First-principles data

| Crystal | Symmetry | System | Theory | Result |
|---|---|---|---|---|
| N3 Y1 Zr2 | I4/mmm | (001) surface plane, outermost layer YN, subsurface ZrN | r2SCAN meta-GGA | work function Φ 1.6 eV |
| F1 Sb3 Sr5 | I4/mcm | (112) surface plane, outermost layer 2 Sr, subsurface Sr, from the bulk band edges | HSE06 hybrid DFT | IP 2.6 eV |